{"compound": "TiRhAl5", "space_group": "P4/mmm", "method": "r2SCAN", "calculated E_g [eV]": 0.00}
{"compound": "cuprite Cu2O", "system": "antimony substitutional on oxygen", "method": "r2SCAN, against HSE06's band edges", "donor level below the CBM [eV]": 1.10, "acceptor level above the VBM [eV]": 1.60, "ionisation energy of the defect's deepest level with respect to the closer band edge [eV]": 0.93}
{"compound": "Tm4HfN5", "space_group": "I4/m", "system": "neutral nitrogen vacancy", "method": "r2SCAN", "remark": "4f moments left out", "M_tot(with vacancy) − M_tot(pristine) [μB]": 0.00}
{"compound": "orthorhombic InVO4", "method": "HSE06", "calculated minimum vertical gap between the valence and conduction bands [eV]": 4.70}